Calculated properties

At the rVV10 level, Mg substituting for Te in hexagonal GaTe (P63/mmc) (1 in 16) shows a density of states within about 0.4 eV of the Fermi level of 0.149 states/eV per atom.

At the vdW-DF2 level, Pt2B (P63/mmc) shows a density of states within about 0.4 eV of the Fermi level of 0.537 states/eV per atom.

At the HSE06 level, a slab model of the (100) surface of YCu₂Si₂ (approximately 8 Å thick, with Ni on the outermost Cu sites) shows a work function of 4.3 eV.

According to r2SCAN+SOC, P substituting for S (P_S) in AgHgSBr (Pmma) (substitution level 1/8) (remark: doubtful: it includes the strain energy of another functional's geometry) has a substitution energy of 1.4 eV.

According to PBEsol, the Mg₃PdGa₂Al₃(101̄0) surface (P6̄2m) (d_slab = 5.9 Å) has a work function of 4.0 eV.

At the r2SCAN level, ZrRh₃Ge₂ (P6₃/mmc) shows a density of states within about 0.4 eV of the Fermi level of 0.322 states/eV per atom.

According to rVV10, MnSeF (P3m1) has a lowest optical phonon at the zone centre (negative if imaginary) of 133.6 cm⁻¹.

According to BLYP, a neutral Si antisite on the C site (Si_C) in SnSi₄CGe₄ (I4̄m2) (supercell of 50 atoms) has a density of states within about 0.4 eV of the Fermi level of 0.149 states/eV per atom.